First-principles data

## amorphous In-Zn-O with In:Zn = 1:1, O atom (bonded to 2 In and 2 Zn; 3.09 Å from the defect) at an O vacancy holding one H (charge -1; as H on metal; the missing O was bonded to 1 In and 2 Zn; nearest metals Zn at 1.7 Å, Zn at 1.9 Å, In at 2.1 Å, Zn at 3.3 Å and Zn at 3.5 Å)
LAK on r²SCAN geometries results
remark: such values missed their lab check; a learned potential made the glass; it may ionize in a larger cell; metals trap two of the electrons, and in HSE06 such forms are almost never as stable as charge +1
C_Q (e²qQ/h) of ¹⁷O: -0.87 MHz